DFT results

HfSiO<sub>4</sub> in the amorphous state, reaction Si-O + H2S → Si-SH + H-O of one molecule with one Si-O bond, at one 1.62 Å bond picked as typical, with the attacked Si bonded to 4 O, and the leaving O to 2 Si at an angle of 138° to the bond by r2SCAN+rVV10 (remark: not checked against measurements; a learned potential made the glass; the search is unsure in glasses with a metal) => energy of the molecular precursor state relative to the gas-phase molecule plus the empty glass -0.01 eV
GeSe in the amorphous state, reaction Ge-Se + HCl → Ge-Cl + H-Se of one molecule with one Ge-Se bond, at one 2.4 Å bond picked as typical, with the attacked Ge bonded to 2 Se and 2 Ge, and the leaving Se to 2 Ge at an angle of 96° to the bond by rev-vdW-DF2 on r2SCAN+rVV10 geometries (remark: not checked against measurements; a learned potential made the glass) => energy of the molecular precursor state relative to the gas-phase molecule plus the empty glass 0.05 eV